HISS predicts that F on O's site next to a vacancy of O in alpha-Al2O3 (space group R-3c) (net spin 1 μB at charge 0 and 0 μB at charge -1) (remark: such values missed their lab check) has a 0 K emission peak width (FWHM) for capture of a VBM hole by the -1 charge state of 0.75 eV.
HSE06 on r2SCAN+rVV10 geometries gives 2H-WSe2 (P63/mmc) with a substitutional Br_Se density of 6.7×10²⁰ cm⁻³ (2.08% of the Se sublattice) (bulk layered crystal, periodic array of neutral dopants, at the undoped r2SCAN+rVV10 lattice, no spin-orbit coupling) (remark: not checked against measurements; its carriers are neither clearly free nor bound) a conduction valley energy at k = K + 0.25(H − K) relative to the CBM in the undoped host of 0.256 eV, a doping-induced change in the energy of the electron valley at 0.25 along the K→H line above the conduction band edge of 0.080 eV, an E_VBM − Ev(K) in the undoped host of 0.190 eV and a doping-induced change in the K valence valley depth beneath the valence band top of -0.010 eV.
ωB97X-D3(BJ) gives the pre-reaction complex of the gas-phase ligand exchange MoO(CH3)2Cl2 + Al(CH3)3 → MoO(CH3)3Cl + Al(CH3)2Cl (singlet) an Al-Cl bond distance (bond that forms during the reaction) of 2.59 angstrom and an Al-Cl MBO (bond formed on reaction) of 0.26.
HSE06 predicts that an O atom (bonded to 3 Al at 1.83 to 2.06 Å and 1 Sn at 2.18 Å; bonded to the added Sn; 2.0 Å into the amorphous Al2O3 from the interface) at Sn on Ga's site with added H (charge +2; 0.6 Å into the amorphous InGa3Zn2O8 from the interface) in a stack of amorphous Al2O3 on amorphous InGa3Zn2O8 (remark: one small model of the interface; includes a wider rearrangement of the stack; an unsure alignment) has a ground-state intrinsic atomic orbital charge q_IAO of O of -0.84 e.
r2SCAN gives a Ga atom (bonded to 4 O; 3.83 Å from the defect) at interstitial H (charge +1; as a hydroxyl; nearest metals Ga at 2.3 Å, Ga at 2.4 Å, Ga at 2.6 Å, Zn at 2.6 Å and Ga at 3.1 Å) in amorphous GaZnO_x (Ga/Zn = 5/1) (remark: such values missed their lab check; a learned potential made the glass) a ⁷¹Ga C_Q of -10.6 MHz and a quadrupolar asymmetry parameter ηQ of 0.86.
RPBE//rev-vdW-DF2 predicts that the elementary step cyclo[CCCHCHCHCH]* + O* -> cyclo[CCCCHCHCH]* + OH* on the Rh(100) surface (remark: not checked against measurements) has a reaction energy for separately adsorbed reactants and products of 1.06 eV.
r2SCAN predicts that interstitial O paired with Ir substituting for Cu in copper (Cu) (space group Fm-3m, cubic) (108-site supercell) (remark: not checked against measurements) has a binding energy of the lowest-energy configuration found (positive = attractive) of -0.004 eV.
DD-RSH-CAM gives Pd on the Al site in GaAl7N8 (space group Cm, monoclinic) (an ordered alloy, on the 2a site with 4 N neighbours at a mean 1.90 Å) a distance between Pd and its nearest neighbor N in the +2 charge state of 1.95 angstrom, a displacement of Pd from the lattice site in charge state +2 of 0.08 angstrom, a distance between Pd and its nearest neighbor N in the +1 charge state of 1.97 angstrom, a displacement of Pd from the lattice site in charge state +1 of 0.04 angstrom, a distance between Pd and its nearest neighbor N in the 0 charge state of 2.07 angstrom and a displacement of Pd from the lattice site in charge state 0 of 0.01 angstrom.
RPBE//r2SCAN+rVV10 gives the reaction Zr(HCOO)2* + F* + HCOOH(g) → Zr(HCOO)3* + HF(g) at the added Zr atom (originally bonded to 6 F) on β-ZrF4(100) + 1 ZrF4 unit (1.54 nm² cell) (remark: not checked against measurements) a ΔE of ligand uptake of -0.01 eV.
r2SCAN+rVV10//rev-vdW-DF2 gives a 1,3-cyclohexadiene overlayer on iridium(100) (1.86 nm² cell, chd: 1,3-cyclohexadiene) (remark: not checked against measurements) a mean adsorption energy (per adsorbate, negative for favorable adsorption) at a surface density of 0.5 nm⁻² of -3.42 eV, a mean adsorption energy (per adsorbate, negative for favorable adsorption) at a surface density of 1.1 nm⁻² of -3.39 eV, a mean adsorption energy (per adsorbate, negative for favorable adsorption) at a surface density of 1.6 nm⁻² of -3.36 eV, a mean adsorption energy (per adsorbate, negative for favorable adsorption) at a surface density of 2.1 nm⁻² of -3.34 eV and a mean adsorption energy (per adsorbate, negative for favorable adsorption) at a surface density of 2.7 nm⁻² of -3.25 eV.
r2SCAN predicts that an O atom (bonded to 1 In and 3 Zn; 3.09 Å from the defect) at an O vacancy (charge 0; the missing O was bonded to 2 In and 2 Zn; nearest metals Zn at 1.5 Å, Zn at 1.6 Å, In at 2.3 Å, In at 2.6 Å and Zn at 2.9 Å) in amorphous In-Zn oxide (In:Zn = 1:2) (remark: not checked against measurements; a learned potential made the glass; with the core hole its sign may differ) has an initial-state O 1s core-level binding energy shift relative to the O average in the defect-free film of 0.39 eV and an O 1s binding energy shift in the initial-state approximation, relative to the same atom without the defect of 0.07 eV.
HSE06 predicts that the Ti-S pair (Ti(Si)–S(C)) in 4H-silicon carbide (4H polytype, charge 0, spin 1, on the quasi-cubic site of C and the quasi-cubic site of Si, about C3v symmetry, nucleus: Si with 3 C at 1.84 to 1.86 Å and 1 S at 2.16 Å, 3.73 Å from the atom with the most spin, mean of 3 alike) (remark: the isotropic part lacks core polarization) has an isotropic HFCC of ²⁹Si of -23.8 MHz and a b(²⁹Si) (A∥ = a + 2b) of -1.71 MHz.
PBEsol on HSE06 geometries predicts that the N-Mg pair (N(O)–Mg(Ga)) in β-gallium(III) oxide (charge +3, spin 1/2, on the O site with 3 Ga at a mean 1.91 Å and the Ga site with 6 O at a mean 2.00 Å, about C1 symmetry, nucleus: Mg with 5 O at 1.93 to 2.17 Å, part of the defect, 2.62 Å from the atom with the most spin) (remark: the isotropic part lacks core polarization) has an isotropic HFCC of magnesium-25 of 0.05 MHz and a ²⁵Mg axial hyperfine parameter b (A∥ = a + 2b) of 0.18 MHz.
r2SCAN gives anatase TiO2 (I41/amd) containing 4.6×10²⁰ cm⁻³ substitutional Zr on Ti sites (1.56% site fraction) (periodic array of neutral dopants, at the undoped r2SCAN lattice) (remark: not checked against measurements) a mean stress-free linear lattice strain of 0.133 %, a stress-free strain along c of 0.227 %, an eigenstrain perpendicular to the c axis of 0.086 %, a linear lattice strain per unit dopant concentration of 2.91 Å³ and a calculated lattice-strain contribution to the doping-induced band gap change of 0.001 eV.
r2SCAN predicts that As on Ga's site near the interface of Al2O3 on In0.5Ga0.5As(110) (0.9 Å into the In0.5Ga0.5As from interface 2, the lower (110) face of In0.5Ga0.5As against Al2O3, at a site bonded to 3 As + 1 O) (remark: one site in one model; shallow levels aren't counted) has a thermodynamically stable charge state for all Fermi levels in the In0.5Ga0.5As gap of 0.00 e.
RPBE on rescaled PBEsol geometries predicts that the (597) surface of cobalt disilicide (CoSi2) (fluorite structure, unreconstructed, terrace ending in a whole Si-Co-Si layer, vicinal to (111), second lowest-energy edge termination in PBEsol at midway chemical potentials, whose least coordinated atom is Si with 5 neighbours, stoichiometric) (remark: not checked against measurements) has a work function φ of 4.79 eV.